{"formula": "ordered Sn1.5Ge0.5SiN4", "sg": "R3m, No. 160", "case": "C on the N site (next to 2 Si and 2 Sn), 1 in 16", "xc": "r2SCAN+rVV10", "substitution energy [eV]": 3.23}
{"formula": "ordered In0.5Ga0.5S0.5Se0.5", "sg": "C2/m, No. 12", "case": "Al on the Ga site, 1 in 6", "xc": "HSE06+D3(BJ)", "remark": "doubtful: it includes the strain energy of another functional's geometry", "substitution energy [eV]": -0.50}
{"formula": "barium silver arsenide (BaAg4As2)", "sg": "P42/mnm, No. 136", "case": "S on the As site, 1 in 8", "xc": "HSE06", "substitution energy [eV]": -0.63}
{"formula": "Ag2BGaO4", "sg": "I-4, No. 82", "case": "Cd on the Ga site, 1 in 5", "xc": "r2SCAN", "substitution energy [eV]": 3.42}
{"formula": "Rh3NiAl4", "sg": "P4/mmm", "case": "Co substituting for Rh (14-fold site), 1 in 12", "xc": "PET-OMat-S (machine-learned potential)", "substitution energy [eV]": 1.06}
{"formula": "Cu11In9 intermetallic", "sg": "P2/m, No. 10", "case": "Cd on the In site (site 1 of 5), 1 in 18", "xc": "PBEsol", "substitution energy [eV]": -0.13}
{"formula": "HfSeTe", "sg": "P3m1", "case": "Bi substituting for Se (site 1 of 4), 1 in 16", "xc": "LDA", "remark": "doubtful: it includes the strain energy of another functional's geometry", "substitution energy [eV]": 2.48}
{"formula": "Ga3Al5P5Sb3", "sg": "Pmm2", "case": "Si substituting for Al (site 2 of 5), 1 in 10", "xc": "LDA", "remark": "doubtful: it includes the strain energy of another functional's geometry", "substitution energy [eV]": 1.31}
{"formula": "Hf3Rh2In3", "sg": "P31m", "case": "Sn substituting for In, 1 in 18", "xc": "PBEsol", "substitution energy [eV]": -0.27}
{"formula": "cubic elpasolite Cl6Cs2InK", "case": "Hg on the In site, 1 in 4", "xc": "PET-OMat-S+D3(BJ) (machine-learned potential)", "substitution energy [eV]": 3.42}
{"formula": "ordered In0.5Al0.5As0.25Sb0.75", "sg": "Cm, No. 8", "case": "P on the As site (next to 3 Al and 1 In), 1 in 6", "xc": "LDA", "remark": "doubtful: it includes the strain energy of another functional's geometry", "substitution energy [eV]": 0.11}
{"formula": "In2Ga2P3As", "sg": "Fmm2", "case": "Al substituting for Ga, 1 in 8", "xc": "r2SCAN", "substitution energy [eV]": -0.47}
{"formula": "Ba2CaAu intermetallic", "sg": "P4/mmm, No. 123", "case": "Zn on the Au site, 1 in 8", "xc": "r2SCAN", "substitution energy [eV]": 1.23}
{"formula": "B2BaO6Pb", "sg": "R-3, No. 148", "case": "P on the O site, 1 in 24", "xc": "r2SCAN+rVV10", "remark": "doubtful: it includes the strain energy of another functional's geometry", "substitution energy [eV]": 5.48}
{"formula": "silver copper indium selenide (AgCuIn2Se4)", "sg": "I-42m, No. 121", "case": "S on the Se site, 1 in 16", "xc": "PBEsol", "substitution energy [eV]": -0.16}
{"formula": "Ti3Sn intermetallic", "sg": "Pm-3m, No. 221", "case": "As on the Ti site, 1 in 24", "xc": "r2SCAN", "substitution energy [eV]": -0.74}
{"formula": "ordered In0.2Ga0.8P0.4Sb0.6", "sg": "Cm, No. 8", "case": "Pb on the Ga site (next to 1 P and 3 Sb), 1 in 12", "xc": "optPBE-vdW", "remark": "doubtful: it includes the strain energy of another functional's geometry", "substitution energy [eV]": 1.39}
{"formula": "Nb6FeSn intermetallic", "sg": "Pm-3, No. 200", "case": "Al on the Fe site, 1 in 4", "xc": "PBEsol", "substitution energy [eV]": -1.03}
{"formula": "Ta3Nb3Co7 intermetallic", "sg": "R3m, No. 160", "case": "W on the Ta site (16-fold site), 1 in 12", "xc": "PBEsol", "substitution energy [eV]": 0.55}
{"formula": "lanthanum rhodium antimonide (LaRhSb2)", "sg": "C2/m, No. 12", "case": "Ni on the Rh site, 1 in 8", "xc": "PBEsol", "substitution energy [eV]": 0.27}
{"formula": "Pb2SeTe", "sg": "Pm", "case": "Sb substituting for Te (site 3 of 3), 1 in 6", "xc": "optB88-vdW", "remark": "doubtful: it includes the strain energy of another functional's geometry", "substitution energy [eV]": 1.27}
{"formula": "MgAu3Cu intermetallic", "sg": "C2/c, No. 15", "case": "Sn on the Mg site, 1 in 6", "xc": "r2SCAN+rVV10", "remark": "doubtful: it includes the strain energy of another functional's geometry", "substitution energy [eV]": 1.23}
{"formula": "CNTi2", "sg": "P-1, No. 2", "case": "P on the C site (site 1 of 2), 1 in 6", "xc": "MS-PBEl", "remark": "doubtful: it includes the strain energy of another functional's geometry", "substitution energy [eV]": 1.94}
{"formula": "palladium diselenide (PdSe2)", "sg": "Pa-3, No. 205", "case": "As on the Pd site, 1 in 8", "xc": "N12", "substitution energy [eV]": 1.15}